Relaxed structures from a DFT study of Nb on W's site at the 1/2⟨111⟩ 71° mixed dislocation in W (Im-3m)

They can include metastable forms and reference structures, such as a clean host or a free molecule. Learned potentials proposed many of the starting structures, and made any amorphous part.

The defect in the dipole's cell (NbW608), relaxed in PBEsol with the first 426 atoms held:
609
Lattice="37.532 0 -0.4553 1.2473 31.2353 0.4388 0 0 8.1959" pbc="T T T"
W 36.922 8.81 -0.157
W 33.022 10.916 -0.154
W 36.726 13.341 -0.213
W 25.342 1.913 -0.13
W 33.29 2.059 -0.055
W 29.279 4.149 -0.1
W 21.42 4.219 -0.142
W 37.208 4.397 -0.07
W 25.363 6.362 -0.116
W 33.159 6.452 -0.11
W 17.566 6.561 -0.118
W 29.231 8.595 -0.12
W 21.526 8.669 -0.101
W 25.385 10.83 -0.106
W 17.797 11.057 -0.054
W 29.192 13.066 -0.135
W 21.614 13.177 -0.065
W 37.399 0.061 0.01
W 13.908 8.953 -0.039
W 6.756 9.249 0.12
W 10.371 11.446 0.058
W 2.994 11.273 0.212
W 26.29 24.372 0.174
W 22.369 26.709 0.159
W 22.564 31.059 0.244
W 3.523 6.744 0.343
W 26.559 28.706 0.284
W 30.724 26.583 0.443
W 30.574 30.956 0.372
W 3.838 2.419 0.469
W 34.691 28.949 0.456
W 7.907 4.784 0.565
W 35.304 20.107 0.642
W 34.958 24.601 0.555
W 20.04 2.066 0.737
W 11.978 2.424 0.666
W 35.546 11.012 0.735
W 35.432 15.554 0.689
W 31.661 17.626 0.715
W 31.445 22.164 0.694
W 27.98 1.911 0.811
W 24.043 4.155 0.781
W 31.907 4.207 0.823
W 16.131 4.413 0.751
W 27.957 6.356 0.797
W 20.171 6.474 0.792
W 35.771 6.537 0.798
W 12.288 6.76 0.789
W 24.091 8.611 0.802
W 31.803 8.641 0.783
W 16.423 8.842 0.838
W 27.934 10.818 0.79
W 20.313 10.959 0.836
W 24.13 13.098 0.822
W 31.718 13.124 0.751
W 27.919 15.289 0.785
W 24.166 17.601 0.849
W 27.91 19.725 0.782
W 35.968 2.169 0.872
W 12.826 11.303 0.92
W 20.399 15.504 0.876
W 24.369 22.143 0.865
W 9.076 9.259 1.008
W 1.271 26.945 0.972
W 5.451 11.428 1.072
W 1.678 13.475 1.123
W 1.591 18.018 1.079
W 25.101 26.576 1.12
W 21.138 28.942 1.104
W 1.912 8.925 1.174
W 25.244 30.956 1.188
W 2.36 4.516 1.311
W 6.277 6.861 1.318
W 29.261 28.708 1.277
W 33.258 31.059 1.315
W 2.561 0.18 1.399
W 6.558 2.53 1.437
W 29.542 24.377 1.395
W 33.459 26.722 1.402
W 37.383 29.07 1.386
W 37.806 20.226 1.523
W 33.908 22.313 1.539
W 37.581 24.701 1.46
W 14.682 2.297 1.61
W 10.719 4.663 1.593
W 34.229 13.221 1.635
W 37.92 15.684 1.569
W 34.142 17.763 1.59
W 30.37 19.81 1.641
W 22.698 1.971 1.667
W 30.627 1.967 1.747
W 26.66 4.128 1.707
W 18.784 4.309 1.671
W 34.549 4.293 1.742
W 22.768 6.404 1.702
W 30.556 6.389 1.712
W 14.949 6.658 1.708
W 26.66 8.584 1.707
W 18.968 8.748 1.732
W 34.368 8.715 1.682
W 30.483 10.849 1.685
W 22.843 10.88 1.731
W 26.659 13.057 1.709
W 30.436 15.331 1.663
W 26.661 17.521 1.716
W 26.745 21.979 1.705
W 11.452 9.096 1.848
W 15.3 11.17 1.795
W 19.111 13.28 1.779
W 22.894 15.396 1.759
W 22.994 19.936 1.793
W 7.911 11.514 1.931
W 23.532 24.479 1.924
W 4.376 9.074 2.019
W 4.16 13.613 1.998
W 23.842 28.814 2.048
W 19.877 31.177 2.043
W 0.517 11.131 2.072
W 27.912 26.455 2.149
W 27.909 30.916 2.146
W 0.861 6.637 2.158
W 31.981 28.82 2.245
W 35.952 31.177 2.249
W 1.129 2.289 2.257
W 5.096 4.655 2.27
W 36.144 26.841 2.329
W 9.261 2.533 2.429
W 36.43 22.428 2.415
W 32.297 24.494 2.371
W 17.369 2.176 2.541
W 9.531 6.867 2.54
W 36.726 13.341 2.519
W 32.94 15.429 2.542
W 36.627 17.897 2.471
W 32.826 19.965 2.501
W 25.342 1.913 2.602
W 29.279 4.149 2.632
W 21.42 4.219 2.59
W 13.451 4.529 2.555
W 25.363 6.362 2.616
W 33.159 6.452 2.622
W 17.566 6.561 2.614
W 29.231 8.595 2.612
W 21.526 8.669 2.631
W 36.922 8.81 2.575
W 25.385 10.83 2.626
W 33.022 10.916 2.578
W 29.192 13.066 2.597
W 25.4 15.314 2.639
W 29.167 17.53 2.582
W 29.065 21.989 2.593
W 37.399 0.061 2.742
W 33.29 2.059 2.677
W 37.208 4.397 2.662
W 13.908 8.953 2.693
W 17.797 11.057 2.678
W 21.614 13.177 2.667
W 21.683 17.723 2.705
W 25.449 19.793 2.655
W 10.371 11.446 2.79
W 2.529 29.18 2.769
W 6.756 9.249 2.852
W 2.994 11.273 2.944
W 2.88 15.809 2.904
W 26.289 24.372 2.905
W 22.369 26.709 2.891
W 26.559 28.706 3.016
W 22.564 31.059 2.976
W 3.523 6.744 3.075
W 30.574 30.956 3.104
W 3.838 2.419 3.201
W 30.724 26.583 3.175
W 34.69 28.949 3.188
W 7.907 4.784 3.297
W 34.958 24.601 3.287
W 11.978 2.424 3.398
W 35.432 15.554 3.421
W 31.661 17.626 3.447
W 35.304 20.107 3.374
W 31.445 22.164 3.426
W 27.98 1.911 3.543
W 20.04 2.066 3.469
W 24.043 4.155 3.513
W 16.131 4.413 3.483
W 27.957 6.356 3.529
W 20.171 6.474 3.524
W 35.771 6.537 3.53
W 12.288 6.76 3.521
W 24.091 8.611 3.534
W 31.803 8.641 3.515
W 27.934 10.818 3.522
W 35.546 11.012 3.467
W 31.718 13.124 3.483
W 27.919 15.289 3.517
W 27.909 19.725 3.514
W 35.968 2.169 3.604
W 31.907 4.207 3.555
W 16.423 8.842 3.57
W 20.313 10.959 3.568
W 24.13 13.098 3.554
W 20.399 15.504 3.608
W 24.166 17.601 3.581
W 24.369 22.143 3.597
W 9.076 9.259 3.741
W 12.826 11.303 3.652
W 1.271 26.945 3.704
W 5.451 11.428 3.804
W 1.591 18.018 3.811
W 21.138 28.942 3.835
W 1.912 8.925 3.906
W 1.678 13.475 3.855
W 25.101 26.576 3.852
W 25.244 30.956 3.92
W 2.36 4.516 4.043
W 6.277 6.861 4.05
W 29.261 28.708 4.009
W 33.258 31.059 4.047
W 2.561 0.18 4.131
W 29.542 24.378 4.127
W 33.459 26.722 4.134
W 37.383 29.07 4.118
W 6.558 2.53 4.169
W 37.581 24.701 4.192
W 14.682 2.297 4.342
W 10.719 4.663 4.325
W 37.92 15.684 4.301
W 34.142 17.763 4.322
W 37.806 20.226 4.255
W 33.908 22.313 4.271
W 22.698 1.971 4.399
W 26.66 4.128 4.439
W 18.784 4.309 4.403
W 22.768 6.404 4.434
W 30.556 6.389 4.444
W 14.949 6.658 4.44
W 26.66 8.584 4.439
W 34.368 8.715 4.414
W 30.483 10.849 4.417
W 26.659 13.057 4.441
W 34.229 13.221 4.367
W 30.436 15.331 4.395
W 26.661 17.521 4.448
W 30.37 19.81 4.373
W 26.745 21.979 4.436
W 30.627 1.967 4.479
W 34.549 4.293 4.474
W 18.968 8.748 4.464
W 22.843 10.88 4.463
W 15.3 11.17 4.526
W 19.111 13.28 4.511
W 22.894 15.396 4.491
W 22.995 19.936 4.525
W 11.452 9.096 4.58
W 7.911 11.514 4.663
W 4.16 13.613 4.73
W 23.532 24.479 4.656
W 4.376 9.074 4.751
W 0.517 11.131 4.804
W 23.842 28.814 4.78
W 19.877 31.177 4.775
W 0.861 6.637 4.89
W 27.912 26.455 4.881
W 27.908 30.916 4.878
W 1.129 2.289 4.989
W 5.096 4.655 5.002
W 31.981 28.82 4.977
W 35.952 31.177 4.981
W 36.43 22.428 5.147
W 32.297 24.494 5.102
W 36.144 26.841 5.061
W 9.261 2.533 5.161
W 36.627 17.897 5.203
W 32.826 19.965 5.233
W 25.342 1.913 5.334
W 17.369 2.176 5.273
W 21.42 4.219 5.322
W 13.451 4.529 5.287
W 25.363 6.362 5.348
W 17.566 6.561 5.346
W 9.53 6.866 5.272
W 29.231 8.595 5.344
W 36.922 8.81 5.307
W 33.022 10.916 5.31
W 29.192 13.066 5.329
W 36.726 13.341 5.251
W 32.94 15.429 5.274
W 29.167 17.53 5.314
W 29.065 21.989 5.325
W 33.29 2.059 5.409
W 29.279 4.149 5.364
W 37.207 4.397 5.394
W 33.159 6.452 5.354
W 21.526 8.669 5.363
W 13.908 8.953 5.425
W 25.385 10.83 5.358
W 17.797 11.057 5.41
W 21.614 13.177 5.399
W 25.4 15.314 5.371
W 21.683 17.723 5.437
W 25.449 19.793 5.387
W 37.399 0.061 5.474
W 10.371 11.446 5.522
W 2.529 29.18 5.501
W 6.756 9.249 5.584
W 2.88 15.809 5.636
W 26.29 24.372 5.637
W 22.369 26.709 5.623
W 2.994 11.273 5.676
W 26.559 28.706 5.748
W 22.564 31.059 5.708
W 3.523 6.744 5.807
W 30.574 30.956 5.836
W 3.838 2.419 5.933
W 30.724 26.583 5.907
W 34.69 28.949 5.92
W 7.907 4.784 6.029
W 34.958 24.601 6.019
W 11.978 2.424 6.13
W 35.304 20.107 6.106
W 20.04 2.066 6.201
W 24.043 4.155 6.245
W 16.131 4.413 6.215
W 31.803 8.641 6.246
W 35.546 11.012 6.199
W 31.718 13.124 6.215
W 27.919 15.289 6.249
W 35.432 15.554 6.153
W 31.661 17.626 6.179
W 27.909 19.725 6.246
W 31.445 22.164 6.158
W 27.98 1.911 6.275
W 35.968 2.169 6.336
W 31.907 4.207 6.287
W 27.957 6.356 6.261
W 20.171 6.474 6.256
W 35.771 6.537 6.262
W 12.288 6.76 6.253
W 24.091 8.611 6.266
W 16.423 8.842 6.302
W 27.934 10.818 6.254
W 20.313 10.959 6.3
W 24.13 13.098 6.286
W 20.399 15.504 6.34
W 24.166 17.601 6.313
W 24.369 22.143 6.329
W 12.826 11.303 6.384
W 1.271 26.945 6.436
W 9.076 9.26 6.472
W 5.451 11.428 6.536
W 1.591 18.018 6.543
W 1.912 8.925 6.638
W 1.678 13.475 6.587
W 25.101 26.576 6.584
W 21.138 28.942 6.567
W 29.261 28.708 6.741
W 25.244 30.956 6.652
W 2.36 4.516 6.775
W 6.277 6.861 6.782
W 33.258 31.059 6.779
W 2.561 0.18 6.863
W 6.558 2.53 6.901
W 29.542 24.377 6.859
W 37.581 24.701 6.924
W 33.459 26.722 6.866
W 37.383 29.07 6.85
W 37.92 15.684 7.033
W 37.806 20.226 6.987
W 33.908 22.313 7.003
W 22.698 1.971 7.132
W 14.682 2.297 7.074
W 18.784 4.309 7.135
W 10.719 4.663 7.057
W 34.368 8.715 7.146
W 30.483 10.849 7.149
W 34.229 13.221 7.099
W 30.436 15.331 7.127
W 34.142 17.763 7.054
W 30.37 19.81 7.105
W 30.627 1.967 7.211
W 26.66 4.128 7.171
W 34.549 4.293 7.206
W 22.768 6.404 7.166
W 30.556 6.389 7.176
W 14.949 6.658 7.172
W 26.66 8.584 7.171
W 18.968 8.748 7.196
W 22.843 10.88 7.195
W 26.659 13.057 7.173
W 19.111 13.28 7.243
W 22.894 15.396 7.223
W 26.661 17.521 7.18
W 26.745 21.979 7.169
W 11.452 9.096 7.312
W 15.3 11.17 7.259
W 22.995 19.936 7.257
W 7.911 11.514 7.395
W 23.532 24.479 7.388
W 4.376 9.074 7.483
W 0.517 11.131 7.536
W 4.16 13.613 7.462
W 23.842 28.814 7.512
W 19.877 31.177 7.507
W 0.861 6.637 7.622
W 27.912 26.455 7.613
W 27.909 30.916 7.61
W 1.129 2.289 7.721
W 5.096 4.655 7.734
W 31.981 28.82 7.709
W 35.952 31.177 7.713
W 32.297 24.494 7.835
W 36.144 26.841 7.793
W 9.261 2.532 7.893
W 36.627 17.897 7.935
W 36.43 22.428 7.879
W 17.369 2.176 8.005
W 13.451 4.529 8.019
W 9.531 6.866 8.004
W 32.94 15.429 8.006
W 29.167 17.53 8.046
W 32.826 19.965 7.965
W 25.4 15.314 8.103
W 25.449 19.793 8.119
W 29.065 21.989 8.057
W 21.683 17.723 8.169
W 2.529 29.18 8.234
W 2.88 15.809 8.368
W 6.653 13.708 0.131
W 7.911 0.323 0.568
W 15.944 0.062 0.672
W 16.62 13.393 0.892
W 16.71 17.958 0.935
W 20.521 20.069 0.919
W 9.16 13.717 0.996
W 12.927 15.842 0.956
W 9.162 18.183 1.003
W 5.336 20.39 1.03
W 12.98 20.353 0.987
W 1.452 22.523 1.032
W 16.852 22.491 0.98
W 9.154 22.655 1.012
W 20.872 24.581 1.005
W 13.056 24.841 1.017
W 5.263 24.851 1.003
W 17.038 26.931 1.044
W 9.16 27.111 1.006
W 5.192 29.273 0.967
W 13.123 29.269 1.048
W 5.384 15.907 1.051
W 10.575 0.283 1.526
W 15.422 15.734 1.838
W 19.201 17.846 1.822
W 11.655 13.638 1.864
W 7.901 15.949 1.928
W 11.692 18.137 1.893
W 15.51 20.277 1.879
W 7.883 20.42 1.926
W 19.4 22.397 1.875
W 4.016 22.598 1.932
W 11.73 22.629 1.926
W 15.653 24.768 1.924
W 7.859 24.884 1.918
W 3.913 27.032 1.891
W 11.778 27.088 1.934
W 7.839 29.33 1.902
W 4.102 18.114 1.963
W 19.69 26.826 1.963
W 15.782 29.175 1.978
W 5.245 0.283 2.342
W 13.256 0.181 2.47
W 14.137 13.514 2.74
W 17.911 15.619 2.723
W 10.419 15.924 2.805
W 14.208 18.058 2.781
W 6.628 18.172 2.848
W 18.025 20.182 2.767
W 10.433 20.405 2.82
W 21.913 22.286 2.752
W 6.585 22.644 2.837
W 14.299 22.57 2.815
W 18.256 24.678 2.83
W 2.66 24.787 2.824
W 10.454 24.882 2.831
W 6.54 27.092 2.814
W 10.478 29.328 2.843
W 6.653 13.708 2.863
W 2.798 20.323 2.869
W 14.403 27.024 2.858
W 18.453 29.064 2.905
W 7.911 0.324 3.3
W 15.944 0.063 3.404
W 16.62 13.393 3.624
W 9.159 13.717 3.729
W 12.927 15.842 3.688
W 16.71 17.958 3.668
W 9.16 18.179 3.734
W 20.522 20.069 3.651
W 12.98 20.355 3.714
W 16.856 22.491 3.711
W 9.156 22.655 3.739
W 20.873 24.581 3.737
W 13.055 24.84 3.744
W 5.263 24.851 3.735
W 9.158 27.115 3.737
W 5.192 29.273 3.7
W 5.384 15.907 3.783
W 5.337 20.39 3.762
W 1.452 22.523 3.765
W 17.038 26.931 3.776
W 13.123 29.269 3.78
W 10.575 0.283 4.258
W 11.655 13.638 4.596
W 15.422 15.734 4.57
W 19.201 17.846 4.554
W 11.69 18.137 4.622
W 15.511 20.278 4.608
W 19.4 22.396 4.607
W 11.73 22.629 4.629
W 7.86 24.886 4.647
W 3.912 27.033 4.623
W 7.839 29.329 4.634
W 7.901 15.949 4.66
W 4.102 18.114 4.695
W 7.884 20.418 4.655
W 4.016 22.598 4.664
W 15.654 24.766 4.653
W 19.69 26.826 4.694
W 11.776 27.088 4.664
W 15.782 29.175 4.71
W 5.245 0.283 5.074
W 13.256 0.181 5.202
W 14.137 13.515 5.472
W 17.91 15.619 5.455
W 10.42 15.923 5.538
W 14.206 18.062 5.512
W 18.025 20.182 5.499
W 10.433 20.404 5.548
W 21.913 22.286 5.484
W 14.301 22.57 5.542
W 6.54 27.092 5.546
W 6.653 13.708 5.596
W 6.628 18.172 5.58
W 2.798 20.323 5.601
W 6.59 22.645 5.568
W 18.257 24.678 5.563
W 2.66 24.787 5.556
W 10.453 24.884 5.558
W 14.401 27.02 5.589
W 18.452 29.063 5.637
W 10.478 29.328 5.575
W 7.911 0.323 6.032
W 15.944 0.063 6.136
W 16.62 13.392 6.356
W 12.927 15.842 6.419
W 16.71 17.959 6.399
W 20.522 20.069 6.383
W 12.982 20.349 6.443
W 16.856 22.491 6.443
W 5.192 29.273 6.432
W 9.159 13.717 6.46
W 5.385 15.907 6.515
W 9.161 18.179 6.466
W 5.337 20.39 6.493
W 1.451 22.523 6.497
W 9.149 22.655 6.467
W 20.872 24.581 6.469
W 13.059 24.846 6.473
W 5.263 24.851 6.467
W 17.038 26.931 6.507
W 9.158 27.114 6.469
W 13.123 29.269 6.511
W 10.575 0.283 6.99
W 11.655 13.638 7.328
W 15.421 15.735 7.302
W 19.201 17.846 7.286
W 15.51 20.278 7.341
W 19.399 22.397 7.339
W 7.902 15.95 7.393
W 4.103 18.114 7.427
W 11.691 18.137 7.355
W 7.884 20.419 7.388
W 4.017 22.598 7.396
Nb 11.73 22.63 7.376
W 15.653 24.767 7.386
W 7.86 24.885 7.381
W 19.69 26.826 7.427
W 3.912 27.032 7.355
W 11.777 27.088 7.397
W 15.781 29.174 7.442
W 7.839 29.329 7.367
W 5.245 0.283 7.806
W 13.256 0.181 7.933
W 14.137 13.515 8.204
W 17.91 15.619 8.187
W 14.208 18.058 8.245
W 18.025 20.182 8.231
W 21.913 22.286 8.216
W 10.42 15.924 8.27
W 6.628 18.173 8.313
W 2.798 20.323 8.332
W 10.431 20.399 8.288
W 6.585 22.644 8.301
W 14.307 22.569 8.282
W 18.256 24.678 8.295
W 2.66 24.787 8.288
W 10.45 24.889 8.298
W 14.403 27.023 8.322
W 6.54 27.092 8.278
W 10.478 29.327 8.307
W 18.452 29.063 8.369
